With SevenNet-0 (machine-learned potential), we obtain for Pb₄SnSe₅ (space group #139) (ε_biax = +1.6% in the (001) plane, all other strains zero) a strain energy of 4.920 meV/atom and a mean in-plane stress σ∥ (positive = tensile) of 1.578 GPa.
With PET-MAD-S 1.6 (machine-learned potential), we obtain for Y₆ScAlN₈ (space group #10) (+1% [100] uniaxial strain) a strain energy of 0.929 meV/atom and a σ (uniaxial, tension positive) of 2.189 GPa.
Calculations on Pd₂Au₃Cu₂Si₃ (space group #10) (+1.6% [010] uniaxial strain) with PBEsol yield a strain energy of 0.799 meV/atom and a σ (uniaxial, tension positive) of 1.002 GPa.
Calculations on Nb8C3N5 (space group Pmmm) (+1.5% biaxial strain in the (001) plane, other dimensions held) with PET-MAD-S 1.6 (machine-learned potential) yield a strain energy of 8.649 meV/atom and a mean in-plane stress σ∥ (positive = tensile) of 7.952 GPa.
With CHGNet 0.3.0 (machine-learned potential), we obtain for LiNbO2 (space group P63/mmc) (-2.4% uniaxial strain along [0001]) a strain energy of 1.759 meV/atom and a σ (uniaxial, tension positive) of -2.543 GPa.
With PBE, we obtain for YSc₂GaN₄ (space group #123) (under biaxial strain of -1.5% in the (001) plane) a strain energy of 5.656 meV/atom and a mean in-plane stress σ∥ (positive = tensile) of -5.031 GPa.
Calculations on Sn3Ge2SiN8 (space group Pm) (-1% biaxial strain in the (001) plane) with PBEsol yield a strain energy of 2.140 meV/atom and a mean in-plane stress σ∥ (positive = tensile) of -2.262 GPa.
Calculations on T′-Nd2CuO4 (space group I4/mmm) (-1% biaxial strain in the (001) plane) with MACE-MPA-0 (machine-learned potential) yield a strain energy of 2.791 meV/atom and a mean in-plane stress σ∥ (positive = tensile) of -3.239 GPa.